Ta7Pt6 [R-3m], -1.5% uniaxial strain along [11-20] | HSE06 | computed band gap: 0.00 eV
PCl₅ (phosphorus pentachloride) [P2₁/c, No. 14] | PET-OMat-S (machine-learned potential) (remark: doubtful: it includes the strain energy of another functional's geometry) | formation energy: -0.79 eV/atom; vs observed: PCl5 (P4/n): formation enthalpy = -106 kcal/mol (relative to white phosphorus)
In₃NSb₂ [Cm, No. 8] | HSE06 (remark: doubtful: the cells may differ in a second way, such as a distortion that only some of them made, so their differences needn't come from the stated change) | density of states within about 0.2 eV of the Fermi level: 0.287 states/eV per atom
Ce₂FeNiN [P4/mmm, No. 123] | r2SCAN | bulk modulus: 124 GPa
AgSn2Sb [R-3m], -1% biaxial strain in the (0001) plane | MACE-MPA-0 (machine-learned potential) | volume: 26.8 Å³/atom
In3GaTeSe3 [R3m], -2.4% uniaxial strain along [11-20] | r2SCAN+D3(BJ) | volume: 29.4 Å³/atom
Pb₄S₂SeTe [R3m, No. 160], R3m order with 20% unlike pairs | r2SCAN | density: 7.800 g/cm³ | mean distance to the nearest neighbour: 3.050 Å
Au2InSeS2 [Cc] | r2SCAN | density of states within about 0.4 eV of the Fermi level: 0.195 states/eV per atom